1. Ga2Al2NP3 (Pm, no. 6), arsenic-on-nitrogen substitution (next to 2 Al and 2 Ga), 1 of 4 replaced: MACE-MPA-0+D3(BJ) (machine-learned potential) substitution energy E_sub 0.4 eV
2. K2SnHfSe4 (P2/m, no. 10), indium-on-tin substitution, 1 of 4 replaced: DFT-r2SCAN lattice parameter a 7.339 Å, cell length b 4.068 Å, unit-cell parameter c 7.816 Å, mean distance between the dopant and its 6 nearest neighbours 2.907 Å, relative change in volume per atom -0.789 %
3. Ti2TaRu6Al3 (P-3m1), neutral Al vacancy (site 1 of 2), 36-atom cell, from the pure elements: DFT-HSE06 (remark: doubtful: it includes the strain energy of another functional's geometry) formation enthalpy 5.9 eV
4. K2LaReN4 (I-4, no. 82), (100) surface plane, 15.2 Å thick film: optPBE-vdW E_vac − E_VBM 3.8 eV
5. Mo2SeTe3 (P2/m), sheet, 1 layer: DFT-r2SCAN calculated E_g^dir 1.244 eV
6. PbCd2STe2 (P3m1, no. 156), (11-20) surface plane, 9.3 Å thick film: DFT-PBEsol conduction band minimum below the vacuum level 3.5 eV
7. MgCu2In2S5 (Cm, no. 8), (010) surface plane, 3.9 Å thick film: DFT-r2SCAN specific surface energy 0.5 J/m2
8. VGaF6 (P-1, no. 2): DFT-PBEsol lattice parameter a 5.011 Å, cell length b 5.011 Å, unit-cell parameter c 5.303 Å, crystallographic density D_x 4.033 g/cm³, average nearest-neighbor distance ⟨d_NN⟩ 1.906 Å, average nearest-neighbor distance around V (CN = 6) 1.934 Å
9. ZrTa2Pt2Se10 (P3m1, no. 156), neutral missing tantalum atom (site 2 of 2), cell size N_atoms = 45: vdW-DF2 density of states within about 0.4 eV of the Fermi energy 0.332 states/eV per atom
10. Rb2NaRhCl6 (P-3m1), (10-10) surface, 12.0 Å film: DFT-HSE06 specific surface energy 0.1 J/m2
11. Al4P2AsSb (Amm2, no. 38), neutral missing phosphorus atom, 48-atom cell, chemical potentials of the pure elements: DFT-r2SCAN formation enthalpy 4.0 eV
12. VMo4Si10 (I4/mmm, no. 139), arsenic-on-silicon substitution (site 1 of 5), doped with 10% arsenic: MS-PBEl density of states within about 0.4 eV of the Fermi energy 0.156 states/eV per atom